Calculated properties

formula; space group; method; result
CaMnNb2N4; Cmcm; DFT-r2SCAN; "shortest Mn–N distance 1.90 Å; shortest Nb–N distance 2.01 Å; shortest Ca–N distance 2.36 Å"
Zr2Ti2In3; Cmmm; DFT-r2SCAN; density of states at the Fermi level 0.50 per eV per atom
Pb2SnO4; P42/mbc; r2SCAN shifted to the HSE06 gap; "direct-transition absorption onset at α = 1 × 10⁴ cm⁻¹ 3.33 eV; calculated onset energy in excess of the band gap Eg 0.10 eV; direct-transition absorption onset at α = 10 × 10⁴ cm⁻¹ 3.68 eV; 589 nm absorption coefficient due to k-conserving transitions 0.00 per μm; theoretical maximum power conversion efficiency of a 0.5 μm thick solar cell from direct absorption 2.0 %"
KCdNpBr6; P-31c; r2SCAN+U; "modulus of the Np atomic spin moment with SO coupling 3.66 μB; total spin magnetic moment with spin-orbit coupling 3.89 μB per formula unit"